DFT results

| crystal | symmetry | case | method | remark | result |
|---|---|---|---|---|---|
| hexagonal SbB$_5$N$_6$ | P$\bar{6}$m2, no. 187 | - | MACE-MPA-0 (machine-learned potential) | doubtful: it includes the strain energy of another functional's geometry | formation energy 0.7 eV atom⁻¹ |
| MgV2O6 | C2/m | at 2 GPa | GGA-PBEsol | doubtful | m$_e$* 1.57 m_e |
| rhombohedral Cd$_5$S$_4$Se | R3m, no. 160 | (10$\bar{1}$0)-plane biaxial strain: -1.6% | GGA-PBEsol | - | V/N 25 Å³ per atom |
| trigonal Ba$_3$SrTaNbS$_9$ | P3m1, no. 156 | - | GGA-PBEsol | - | m$_e$* 0.30 m_e |
| orthorhombic ZrTiGe$_2$ (zirconium titanium germanide) | Pmmn, no. 59 | under an applied pressure of 6 GPa | GGA-PBEsol | - | V/N 16 Å³ per atom |
| anti-Ruddlesden–Popper Ca$_4$As$_2$O | - | +2% strain along the [001] axis, no transverse cell relaxation | GGA-PBEsol | - | mean nearest-neighbour (NN) spacing 2.583 Å; shortest O–X distance (X in the first shell) 2.254 Å; longest O–neighbour distance in the first coordination sphere 2.254 Å |
| tetragonal Ga$_2$PSb | P$\bar{4}$m2, no. 115 | - | r²SCAN+D4 | - | theoretical direct band gap 0.500 eV |
| monoclinic TaPt$_3$S$_6$Se$_2$ | P2/m, no. 10 | (100)-plane biaxial strain: -1% | PBE+D3(BJ) | - | V/N 19 Å³ per atom |